DFT results

With DFT (PBEsol), we obtain for FrKLuAgCl6 [No. 216] a formation enthalpy of -1.82 eV/atom.
Experiment gives unstrained La2O2S (Ce2O2S type, P-3m1) a = 4.052, c = 6.941 Å. Experiment gives unstrained La2O2S (P-3m1) a density of 5.77 g/cm³. With r2SCAN meta-GGA, we obtain for hexagonal La2O2S [P-3m1] (+3% biaxial strain in the (0001) plane) a unit-cell edge length a of 4.176 angstrom, a lattice constant c of 6.778 angstrom, a crystallographic density D_x of 5.546 g/cm3, a ⟨d_NN⟩ of 2.495 angstrom, a smallest first-neighbour distance of oxygen of 2.350 angstrom and a longest O bond length in the first coordination shell of 2.489 angstrom.
Calculations on SiIBr2 [C2/m] (on the lattice of GeIBr2) with HSE06+D3 yield an effective mass of electrons of 0.93 m_e.
Calculations on MnFe9CoPt [No. 139] (I4/mmm chemical order, 0% hetero-pairs) with r2SCAN meta-GGA yield a density of states within about 0.4 eV of the Fermi energy of 0.559 states/eV per atom, a spin polarization near E_F of -52.28 %, a maximum local spin moment of 3.342 μ_B and a configurational energy (P4mm ordering taken as zero) of -9.683 meV/atom.
Calculations on PtAuS2 [No. 10] with DFT (PBEsol) yield a density of states within about 0.2 eV of the Fermi energy of 0.229 states/eV per atom.
In the lab, unstrained Kr (solid) shows a band gap of 11.6 eV (ionization to conduction band bottom). With DD-RSH-CAM, we obtain for krypton (Kr) [No. 225] (under biaxial strain of +3% in the (111) plane) a computed energy gap of 12.59 eV.
With r2SCAN meta-GGA, we obtain for Y2Pt6Al [No. 12] a density of states within about 0.2 eV of the Fermi energy of 0.420 states/eV per atom.
With DFT (PBEsol), we obtain for silicon(IV) sulfide (SiS2) [No. 12] a mean bond length between the S site and its 3 nearest neighbours of 2.308 angstrom.